First-principles data

m-zirconium(IV) oxide, Vac_O, 4-fold Zr-coordinated O site, mean distance 2.21 Å, total magnetic moment 0 μB for q = 0 and 1 μB for q = -1 / HSE06 hybrid DFT (remark: from an extrapolated curve; such values missed their lab check) / E(q = -1, R_eq of q = 0) − E(q = -1, R_eq of q = -1) 0.60 eV / Huang–Rhys factor in charge state -1, starting from the geometry of charge state 0 12
4H-SiC (P63mc), Mo on Si's site, on the quasi-cubic site of Si, net spin 0 μB at charge +2 and 1 μB at charge +1 / DD-r²SCAN (remark: such values missed their lab check) / E(q = +2, R_eq of q = +1) − E(q = +2, R_eq of q = +2) 0.34 eV / Huang–Rhys factor in charge state +2, starting from the geometry of charge state +1 4.0 / ħΩ (charge +2, +2/+1 configuration coordinate) 76 meV / E(q = +1, R_eq of q = +2) − E(q = +1, R_eq of q = +1) 0.34 eV / Huang–Rhys factor in charge state +1, starting from the geometry of charge state +2 4.0 / ħΩ (charge +1, +2/+1 configuration coordinate) 75 meV
diamond cubic elemental silicon, Vac_Si-Vac_Si pair, net magnetization 0 μB (q = 0), 1 μB (q = -1) / HISS (remark: may be a broken-symmetry spin state; the spin is unsure; such values missed their lab check) / E(q = 0, R_eq of q = -1) − E(q = 0, R_eq of q = 0) 0.24 eV / Huang–Rhys factor in charge state 0, starting from the geometry of charge state -1 16 / ħΩ (charge 0, 0/-1 configuration coordinate) 15 meV / E(q = -1, R_eq of q = 0) − E(q = -1, R_eq of q = -1) 0.23 eV / Huang–Rhys factor in charge state -1, starting from the geometry of charge state 0 17 / ħΩ (charge -1, 0/-1 configuration coordinate) 14 meV
monoclinic hafnium(IV) oxide, Os_Hf, net magnetization 1 μB (q = -1), 0 μB (q = -2) / HSE06 hybrid DFT (remark: such values missed their lab check) / E(q = -1, R_eq of q = -2) − E(q = -1, R_eq of q = -1) 1.16 eV / Huang–Rhys factor in charge state -1, starting from the geometry of charge state -2 40 / ħΩ (charge -1, -1/-2 configuration coordinate) 24 meV / E(q = -2, R_eq of q = -1) − E(q = -2, R_eq of q = -2) 0.99 eV / Huang–Rhys factor in charge state -2, starting from the geometry of charge state -1 37 / ħΩ (charge -2, -1/-2 configuration coordinate) 21 meV
beta-trisilicon tetranitride (P63/m), Rh_Si, spin state with total moment 1 μB for defect charge -2 and 0 μB for defect charge -3, metastable form of the defect at charge -2 / DD-r²SCAN (remark: one charge is never the lowest (negative U); the spin is unsure; a lower electronic state was found; such values missed their lab check) / E(q = -2, R_eq of q = -3) − E(q = -2, R_eq of q = -2) 1.92 eV / E(q = -3, R_eq of q = -2) − E(q = -3, R_eq of q = -3) 1.25 eV
wurtzite GaN (P63mc), Re on Ga's site, net spin 1 μB at charge +1 and 0 μB at charge 0 / HSE06 hybrid DFT (remark: such values missed their lab check) / E(q = +1, R_eq of q = 0) − E(q = +1, R_eq of q = +1) 0.51 eV / Huang–Rhys factor in charge state +1, starting from the geometry of charge state 0 12 / ħΩ (charge +1, +1/0 configuration coordinate) 34 meV / E(q = 0, R_eq of q = +1) − E(q = 0, R_eq of q = 0) 0.50 eV / Huang–Rhys factor in charge state 0, starting from the geometry of charge state +1 12 / ħΩ (charge 0, +1/0 configuration coordinate) 33 meV
α-quartz silicon(IV) oxide, As_Si-Vac_O pair, net magnetization 1 μB (q = 0), 0 μB (q = -1) / DD-r²SCAN (remark: such values missed their lab check) / E(q = 0, R_eq of q = -1) − E(q = 0, R_eq of q = 0) 1.72 eV / Huang–Rhys factor in charge state 0, starting from the geometry of charge state -1 74 / ħΩ (charge 0, 0/-1 configuration coordinate) 19 meV / E(q = -1, R_eq of q = 0) − E(q = -1, R_eq of q = -1) 1.77 eV / Huang–Rhys factor in charge state -1, starting from the geometry of charge state 0 66 / ħΩ (charge -1, 0/-1 configuration coordinate) 23 meV
alpha-aluminum(III) oxide, Rh_Al, net magnetization 2 μB (q = +2), 1 μB (q = +1) / HISS (remark: such values missed their lab check) / E(q = +2, R_eq of q = +1) − E(q = +2, R_eq of q = +2) 1.00 eV / Huang–Rhys factor in charge state +2, starting from the geometry of charge state +1 13 / ħΩ (charge +2, +2/+1 configuration coordinate) 68 meV / E(q = +1, R_eq of q = +2) − E(q = +1, R_eq of q = +1) 1.07 eV / Huang–Rhys factor in charge state +1, starting from the geometry of charge state +2 14 / ħΩ (charge +1, +2/+1 configuration coordinate) 68 meV
InGaZnO4 (indium gallium zinc oxide) (P2/m), Vac_O-H_i pair, cation-ordered structure, O site coordinated by 1 Ga + 3 In, average distance 2.15 Å, total magnetic moment 0 μB for q = +3 and 1 μB for q = +2, metastable configuration for q = +2 / r2SCAN meta-GGA (remark: one charge is never the lowest (negative U); the pair isn't bound at some charges; from an extrapolated curve; such values missed their lab check) / E(q = +2, R_eq of q = +3) − E(q = +2, R_eq of q = +2) 0.58 eV / Huang–Rhys factor in charge state +2, starting from the geometry of charge state +3 23
w-aluminium nitride, H_i, net magnetization 1 μB (q = 0), 0 μB (q = -1) / DD-r²SCAN (remark: one charge is never the lowest (negative U); such values missed their lab check) / E(q = 0, R_eq of q = -1) − E(q = 0, R_eq of q = 0) 1.28 eV / Huang–Rhys factor in charge state 0, starting from the geometry of charge state -1 19 / ħΩ (charge 0, 0/-1 configuration coordinate) 62 meV / E(q = -1, R_eq of q = 0) − E(q = -1, R_eq of q = -1) 1.53 eV / Huang–Rhys factor in charge state -1, starting from the geometry of charge state 0 21 / ħΩ (charge -1, 0/-1 configuration coordinate) 71 meV